Calculated properties

1. short-circuited RuAl(110)/ZrO2(001)/RuAl(110) capacitor with a ferroelectric Pca2_1 film, 8 cation planes thick, CsCl-type RuAl strained to fit the film, abrupt single-domain model, polarization counted from cubic fluorite, polarized from bottom to top, with one O moved from the film's outermost layer into the electrode at the top interface, one per 80 Å², neutral cell: RPBE on r2SCAN+rVV10 geometries (remark: the same calculation in r2SCAN+rVV10 missed its lab check; includes a change in the film far from the defect; includes a slide or shear of the stack) reaction energy for oxygen transfer from the film into the electrode 2.24 eV
2. short-circuited Pt(110)/Pca2_1-ZrO2(001)/Pt(110) heterostructure, 8 cation planes thick, fcc Pt strained to fit the film, abrupt single-domain model, polarization counted from cubic fluorite, polarized from bottom to top, with one O moved from the film's outermost layer into the electrode at the top interface, one per 80 Å², neutral cell: r2SCAN+rVV10 (remark: this method missed its lab check; the electrode is strained by up to 5.3%; an electrode reconstructed; the defect may be spread over several sites; includes a change in the film far from the defect) reaction energy for oxygen transfer from the film into the electrode 3.08 eV
3. short-circuited Ru(0001)/Pca2_1-HfO2(001)/Ru(0001) heterostructure, 8 cation planes thick, hcp Ru strained to fit the film, abrupt single-domain model, polarization counted from cubic fluorite, polarized from bottom to top, with one O moved from the film's outermost layer into the electrode at the bottom interface, one per 79 Å², neutral cell: r2SCAN+rVV10 (remark: this method missed its lab check; the electrode is strained by up to 6.4%; the moved atom left the layer that it was put in) reaction energy for oxygen transfer from the film into the electrode 3.40 eV